Within LDA, Si-site Cd in tetragonal yttrium disilicide (sublattice concentration 1/20) is found to have a density of electronic states g(E) within roughly 0.4 eV on either side of the Fermi level of 0.419 states/eV per atom.
Se-site Bi in AgInSe2 (AISe) in R-3m, No. 166 (dopant: Bi, 3.85%) was studied in PBEsol, where its density of electronic states g(E) within roughly 0.4 eV on either side of the Fermi level equals 0.331 states/eV per atom.
A neutral Al vacancy (next to 10 Al and 1 Ru) in RuNiAl12 in Amm2 (42-atom cell) was studied in r²SCAN, where its density of electronic states g(E) within roughly 0.4 eV on either side of the Fermi level equals 0.347 states/eV per atom.
Within r²SCAN, Sb-site Pb in DyPtSb in F-43m, No. 216 (sublattice concentration 1/8) (remark: doubtful: the cell isn't fully relaxed) is found to have a density of electronic states g(E) within roughly 0.4 eV on either side of the Fermi level of 0.918 states/eV per atom, a spin polarization around the Fermi energy of -75.28 %, a net spin magnetisation per cell of 39.82 Bohr magnetons and a maximum spin magnetic moment on a single atom of 4.933 Bohr magnetons.
Vanadium-site Ga in HfVS4 in P-3m1, No. 164 (sublattice concentration 1/6) was studied in r²SCAN+D3(BJ), where its density of electronic states g(E) within roughly 0.4 eV on either side of the Fermi level equals 0.275 states/eV per atom, its spin polarization around the Fermi energy equals 87.51 %, its net spin magnetisation per cell equals 4 Bohr magnetons and its maximum spin magnetic moment on a single atom equals 1.364 Bohr magnetons.
Cu-site Cd in Y2CuTe in P21/m, No. 11 (sublattice concentration 1/8) was studied in r²SCAN, where its density of electronic states g(E) within roughly 0.4 eV on either side of the Fermi level equals 0.663 states/eV per atom.
The neutral O interstitial in PtNi2B in Cmcm, No. 63 (24-site supercell) was studied in r²SCAN+rVV10, where its density of electronic states g(E) within roughly 0.4 eV on either side of the Fermi level equals 0.618 states/eV per atom.
The neutral H interstitial in Chevrel-phase KMo6S8 (30-site supercell) was studied in MS0, where its density of electronic states g(E) within roughly 0.4 eV on either side of the Fermi level equals 0.542 states/eV per atom.
Within mBEEF, Sc10TaGe5 in Amm2, No. 38 (intermediate defect pair) is found to have a density of electronic states g(E) within roughly 0.4 eV on either side of the Fermi level of 0.757 states/eV per atom.
NbPtS3Se in Pm, No. 6 was studied in LDA, where its density of electronic states g(E) within roughly 0.4 eV on either side of the Fermi level equals 0.420 states/eV per atom.
N-site C in Ca2PtAuN in P4/mmm, No. 123 (sublattice concentration 1/8) was studied in EV93, where its density of electronic states g(E) within roughly 0.4 eV on either side of the Fermi level equals 0.410 states/eV per atom.
Within r²SCAN, a neutral Rh-on-Al antisite in Nb2RhAl3 in P63/mmc (36-atom cell) is found to have a density of electronic states g(E) within roughly 0.4 eV on either side of the Fermi level of 0.620 states/eV per atom.
Within LDA, the neutral vanadium vacancy in VGe2 (vanadium digermanide) in I4/mmm, No. 139 (27-site supercell) is found to have a density of electronic states g(E) within roughly 0.4 eV on either side of the Fermi level of 0.625 states/eV per atom.
Within vdW-DF3-opt2, Ti4SiCN in Cmc21, No. 36 is found to have a density of electronic states g(E) within roughly 0.4 eV on either side of the Fermi level of 0.479 states/eV per atom.
Pt5GeP in P4/mmm, No. 123 was studied in HSEsol, where its density of electronic states g(E) within roughly 0.4 eV on either side of the Fermi level equals 0.310 states/eV per atom.
Within r²SCAN, Se substituting for Te (5-fold site) in Ge2SbTe4 in P-1 (1 in 20) is found to have a density of electronic states g(E) within roughly 0.4 eV on either side of the Fermi level of 0.328 states/eV per atom.
Within OFR2, TiTaCoRuAl4 in Pmm2, No. 25 is found to have a density of electronic states g(E) within roughly 0.4 eV on either side of the Fermi level of 0.648 states/eV per atom.
Mn-site vanadium in Mn2Pt9Sn in P4/mmm, No. 123 (sublattice concentration 1/4) was studied in r²SCAN, where its density of electronic states g(E) within roughly 0.4 eV on either side of the Fermi level equals 0.644 states/eV per atom, its spin polarization around the Fermi energy equals 18.94 %, its net spin magnetisation per cell equals 15.79 Bohr magnetons and its maximum spin magnetic moment on a single atom equals 4.230 Bohr magnetons.
Within r²SCAN, CsCl-type ruthenium monosilicide is found to have a density of electronic states g(E) within roughly 0.4 eV on either side of the Fermi level of 0.131 states/eV per atom.
Ca2Cu4Si3P in P4mm was studied in PBEsol, where its density of electronic states g(E) within roughly 0.4 eV on either side of the Fermi level equals 0.259 states/eV per atom.
La substituting for Ba in BaSrZn2 in R3m (1 in 7) was studied in PBEsol, where its density of electronic states g(E) within roughly 0.4 eV on either side of the Fermi level equals 0.987 states/eV per atom.
Within HSE06, ReAuGa2 in Pmma, No. 51 is found to have a density of electronic states g(E) within roughly 0.4 eV on either side of the Fermi level of 0.300 states/eV per atom.
The neutral La vacancy (next to 1 Ga, 3 La and 2 Si) in La8Ga2Si in P-1, No. 2 (33-site supercell) was studied in PBEsol, where its density of electronic states g(E) within roughly 0.4 eV on either side of the Fermi level equals 1.117 states/eV per atom.
Ti5Sn4 in P63/mcm, No. 193 was studied in r²SCAN+SOC, where its density of electronic states g(E) within roughly 0.4 eV on either side of the Fermi level equals 0.714 states/eV per atom.